Calculated properties

β-molybdenum disilicide, (0001) surface plane, 6.6 Å thick film by SCAN → workfunction 4.18 eV [experiment: MoSi2 (I4/mmm): work function = 4.5 eV (approximate mid-value of reported values)]
rhombohedral Au₂In₃Sn (space group R3̄m, rhombohedral), (101̄1) surface plane, 8.0 Å thick film by r2SCAN (remark: doubtful: it includes the strain energy of another functional's geometry) → specific surface energy 0.64 J m⁻²
trigonal Al₃Ga₂InP₆ (space group P31m, trigonal), In_Al (q = 0) defect, simulation box of 36 atoms by PBE → mean outward relaxation of the nearest neighbours around the defect 0.141 Å, maximum change in position of a host atom 0.150 Å
hexagonal Ga₂La₃Mg₃Tl (space group P6̄, hexagonal) by PBE (remark: doubtful: differences from other cells or methods may come from unequal k-meshes, smearings or other settings) → G_VRH 31.66 GPa, E_VRH 78.09 GPa
Ge2Si (space group C2/m), Al substituting for Ge (next to 3 Ge and 1 Si), under +0.5% of biaxial strain in the (001) plane ({311} on the underlying cubic axes), 1 in 24 by PW91 → calculated largest gap near E_F 0.471 eV, calculated occupied-unoccupied gap 0.000 eV
monoclinic Al₈As₅In₂P₅ (space group Cm, monoclinic) by MACE-MPA-0 (machine-learned potential) → transverse wave speed c_T in a polycrystalline solid 3.211 km/s, Debye temperature Θ_D from the average sound velocity 376.0 K
TiAl3-type Pd₃V, (100) surface plane, 7.6 Å thick film by WC → magnetic moment 0.33 Bohr magnetons per atom
monoclinic GeO₆Si₂ (space group C2, monoclinic), Oᵢ (q = 0) defect, 36-atom simulation cell, with respect to the elemental phases by r2SCAN (remark: doubtful: it includes the strain energy of another functional's geometry) → E_f 1.91 eV
SnSe2 (space group I-42d), (110) surface, 13.4 Å film by HSE06@PBE → calculated E_g (direct) 2.061 eV [experiment: bulk SnSe2 (CdI2 type, P-3m1): smallest direct gap = 1.62 eV (single crystal, 300 K, forbidden direct transitions, optical absorption edge)]
rhombohedral Hf₃N₈Si₃ (space group R3, rhombohedral), C_N defect (next to 2 Si), site fraction 1/16 by PBEsol → total magnetic moment per cell 1 μ_B, highest spin magnetic moment among all atomic sites 0.507 μ_B
monoclinic Se₄SnZr (space group P2/m, monoclinic), free-standing 2D crystal, layer count 2 by LDA → D(E) averaged from about 0.2 eV below to about 0.2 eV above E_F 0.246 states/eV per atom
monoclinic BiSb₃Se₂Te₄ (space group Cm, monoclinic) by PBE+D3(BJ) → a 19.76 Å, b-axis lattice constant 4.214 Å, lattice parameter c 7.308 Å, ρ 6.830 g/cm³, mean nearest-neighbour distance 2.989 Å, β angle of the conventional unit cell 96.99 degrees